Calculated properties

Task: estimate the MACE-MPA-0 (machine-learned potential) result for the point defect Ga_Si in Cr3Si-type trimolybdenum silicide (1 in 8).
Answer: substitution energy 0.5 eV

Q: What does DFT-PBE give for Cd substituting for Mg in Mg2Al5 (I4/mmm) (1 in 10) (remark: doubtful: it includes the strain energy of another functional's geometry)?
A: The substitution energy is 0.2 eV.

Q: What does PET-MAD-S 1.6 (machine-learned potential) give for the point defect Ag_Cd in hcp cadmium (P6₃/mmc, #194) (1 in 36)?
A: The substitution energy is -0.1 eV.

Q: What does DFT-PBE give for the point defect Mn_Ni in tetragonal LuNi₂B₂C (lutetium nickel borocarbide) (I4/mmm, #139) (1 in 10)?
A: The substitution energy is 0.1 eV.

Q: What does AM05 give for Sn substituting for Sb (next to 4 Ga) in Ga3Al3P4Sb2 (Pmm2) (1 in 4) (remark: doubtful: it includes the strain energy of another functional's geometry)?
A: The substitution energy is 0.7 eV.

Q: What does MACE-MPA-0 (machine-learned potential) give for the point defect Ga_Sn in rhombohedral ordered Sn₀.₅Ge₀.₅ (R3̄m, #166) (1 in 14)?
A: The substitution energy is -0.2 eV.

Q: What does PBE+D3(BJ) give for the point defect Sb_S (site 5 of 5) in triclinic ordered SnS₁.₂₅Se₀.₇₅ (P1, #1) (1 in 10)?
A: The substitution energy is 1.7 eV.

Task: estimate the DFT (LDA) result for the point defect Ag_Cu in trigonal Al₂Cu (P3̄m1, #164) (1 in 9) (remark: doubtful: it includes the strain energy of another functional's geometry).
Answer: substitution energy 0.2 eV

Task: estimate the SevenNet-l3i5 (machine-learned potential) result for Mo substituting for Nb in SbNbS4 (P3m1) (1 in 4) (remark: doubtful: it includes the strain energy of another functional's geometry).
Answer: substitution energy 1.1 eV

Q: What does PET-OMAD-S (machine-learned potential) give for the point defect Si_As in CuAu-type In₀.₅Ga₀.₅As (1 in 16)?
A: The substitution energy is 1.1 eV.

Q: What does PBE+D3(BJ) give for Sb substituting for W in 2H-WSe2 (P63/mmc) (1 in 8)?
A: The substitution energy is 4.4 eV.

Q: What does MACE-MPA-0 (machine-learned potential) give for Pb substituting for Sb in Hf3Sb (P63/mmc) (1 in 6)?
A: The substitution energy is 1.0 eV.

Q: What does DFT-PBEsol give for the point defect Te_Br in tetragonal ordered CsCl₀.₅Br₀.₅ (P4/mmm, #123) (under +1.2% of biaxial strain in the (001) plane, 1 in 8)?
A: The substitution energy is 3.4 eV.

Q: What does DFT-PBEsol give for the point defect W_Ta (site 1 of 2) in monoclinic Ta₂NbP₃ (C2, #5) (1 in 10)?
A: The substitution energy is 0.8 eV.

Task: estimate the SCAN result for the point defect Ge_Ga (site 4 of 4) in a sheet of ordered GaSe₀.₇₅S₀.₂₅ (1 in 16) (remark: doubtful: it includes the strain energy of another functional's geometry).
Answer: substitution energy 1.9 eV

Q: What does DFT-PBEsol give for Sn substituting for Al (site 1 of 2) in Hg3Al2S6 (R3) (1 in 6) (remark: doubtful)?
A: The substitution energy is 2.2 eV.

Q: What does SevenNet-0 (machine-learned potential) give for Bi substituting for Pd in Ag2PdO2 (C2/m) (1 in 7)?
A: The substitution energy is -1.0 eV.

Task: estimate the DFT-PBE result for the point defect Mn_W in tetragonal ordered W₀.₅Mo₀.₅Si₂ (P4/mmm, #123) (1 in 4).
Answer: substitution energy 0.4 eV

Q: What does DFT-PBEsol give for the point defect W_Nb (site 1 of 2) in tetragonal MgNb₂O₆ (magnesium niobate) (P4̄2₁m, #113) (1 in 8)?
A: The substitution energy is 2.7 eV.

Q: What does DFT-PBEsol give for As substituting for Te (site 4 of 5) in Cd5ZnSeTe5 (P3m1) (1 in 15)?
A: The substitution energy is 1.3 eV.

Task: estimate the rVV10 result for the point defect As_P in trigonal MoP (molybdenum phosphide) (P3m1, #156) (1 in 18) (remark: doubtful: it includes the strain energy of another functional's geometry).
Answer: substitution energy 1.1 eV

Q: What does DFT-PBEsol give for the point defect Ga_Ti in hexagonal Ti₃Si₃N₈ (P6̄, #174) (1 in 6)?
A: The substitution energy is 3.6 eV.

Task: estimate the DFT-PBE result for the point defect Ge_Al in rhombohedral ordered In₀.₄Ga₀.₄Al₀.₂Sb (R3m, #160) (1 in 4).
Answer: substitution energy 0.8 eV

Q: What does r2SCAN+SOC give for Y substituting for Th (14-fold site) in Th3Al2 (P4/mbm) (1 in 18) (remark: doubtful: it includes the strain energy of another functional's geometry)?
A: The substitution energy is -0.4 eV.